Task: estimate the rev-vdW-DF2 result for the reaction Ir(EtCp)(CO)2* → Ir(cyclo[C(CHCH3)CHCHCHCH])(CO)2* + H* on Ir(111) precovered with 5.6 CO per nm² (supercell area of 1.61 nm²).
Answer: breaking C-H bond distance at the TS 1.62 angstrom, imaginary frequency of the transition state (magnitude, rigid slab) 608 cm⁻¹, net atomic Bader charges summed over the adsorbate in the transition state -0.05 e and zero-point energy contribution to the forward activation barrier -0.22 eV

Task: estimate the r2SCAN+rVV10 result for the etch step (*NH)2(*O)SiF + CH3F(g) → (*NH)2SiF2 + *OCH3 (CH3F breaking the Si-O back bond; NH in place of two of the site's O neighbours) on α-cristobalite SiO2(101) with 4.9 single silanols per nm² (1.63 nm² cell).
Answer: outward surface dipole change per cell from before to after the step, with any gas-phase product removed 0.10 e Å

Q: What does ωB97M-V/SMD//B3LYP-D4 give for Si-O bond breaking by HF(aq) in SiO2 modeled as a SiF3-OSiH3 cluster (associative attack at 1 molar etchant, with 6 more water molecules included explicitly) (remark: this method missed its lab check)?
A: The electronic energy of the reactant complex relative to the isolated reactants is -27.7 kJ/mol, the electronic energy of INT1 (adduct) relative to the isolated reactants is -82.9 kJ/mol, the E_el(TS2, Si–O forming) − E_el(separated reactants) is -62.0 kJ/mol, the electronic energy of the second reaction intermediate (adduct) measured from the reactants at infinite separation is -86.2 kJ/mol, the TS3 electronic energy (H transfer, vs. free reactants) is -85.4 kJ/mol and the electronic energy of the adduct (third intermediate) referenced to the infinitely separated reactants is -89.5 kJ/mol.

Task: estimate the r2SCAN ΔSCF on r2SCAN+rVV10 geometries result for an S atom (in F2S; bonded to 2 F, and to 2 N of the surface) of reacted SF6 (split into F2S (on N) and 4 × F (on Si)) on clean (0001) surface of β-Si3N4 (adsorption density 0.67 nm⁻²) (remark: its lab check passed, but had no case like this; the surface is metastable, as it has a lower form; other products may be lower).
Answer: binding energy E_b of the sulfur 2p3/2 level with respect to the vacuum level of the surface without adsorbates (calibrated to one measured line) 174.91 eV

Task: estimate the RPBE//r2SCAN+rVV10 result for the reaction InCH3(g) → InCH3* (adsorption of a growth species) on clean (2×2)-reconstructed InP(111)A surface (1.80 nm² supercell) (remark: not checked against measurements).
Answer: E_ads (negative for exothermic adsorption) -0.99 eV

Q: What does PBEsol give for grain-boundary In in fcc Cu (Σ9 asymmetric tilt, planes (111)/(-1-15), axis [1-10]) (Γ = 1/1.00 atoms/nm²) (remark: only its sign in r2SCAN was checked against measurements)?
A: The Rice-Wang ΔW_sep per solute, no solute migration to a better surface site after cleavage (< 0 embrittling) is -0.54 eV.

Q: What does RPBE on rescaled r2SCAN geometries give for a substrate-free layer, 1.24 nm thick, parallel to the (111) plane of NiSi2 (Fm-3m) (12 atomic layers thick, terminated on each side by Si 0.78 Å above the next Ni plane before relaxation, ordered top-side N adsorption at 8×10¹⁴ atoms/cm²)?
A: The DOS at E_F per conductor atom is 0.243 states/(eV atom).

Task: estimate the ωB97M-V with measured sublimation enthalpies and rev-vdW-DF2's formation energy of the solid result for the reaction TiCpCl3(g) + 7/4 Si2H6(g) → TiSi2(s) + CpH(g) + 3/2 SiCl2(g) + 19/4 H2(g) (remark: this method missed its lab check).
Answer: 298 K reaction enthalpy 1.40 eV